## Mo14W (I4/m)
r2SCAN results
rigidity modulus: 129 GPa
Young's modulus: 334 GPa

## Nb6Si5 (Ibam)
r2SCAN results
rigidity modulus: 116 GPa
Young's modulus: 290 GPa

## Fe5Si2Te2 (P42/m)
r2SCAN results
rigidity modulus: 29 GPa
Young's modulus: 76 GPa

## OsBa2O6 (P-3m1)
r2SCAN results
rigidity modulus: 41 GPa
Young's modulus: 106 GPa

## Pd3Ni3Ta2 (P4mm)
r2SCAN results
rigidity modulus: 94 GPa
Young's modulus: 249 GPa

## Pb15TcO16 (I4mm)
r2SCAN results
rigidity modulus: 13 GPa
Young's modulus: 32 GPa

## K2SnO2 (P212121)
r2SCAN results
rigidity modulus: 17 GPa
Young's modulus: 42 GPa

## Ir2CsO4 (P21/m)
r2SCAN results
rigidity modulus: 29 GPa
Young's modulus: 79 GPa

## InSr3 (Pnma)
r2SCAN results
rigidity modulus: 9 GPa
Young's modulus: 24 GPa

## BaGaThTiN3 (Cmcm)
r2SCAN results
rigidity modulus: 49 GPa
Young's modulus: 124 GPa

## In2Ta3C2 (P-3m1)
r2SCAN results
rigidity modulus: 99 GPa
Young's modulus: 251 GPa

## Sn2Te3 (R-3m)
r2SCAN results
rigidity modulus: 6 GPa
Young's modulus: 17 GPa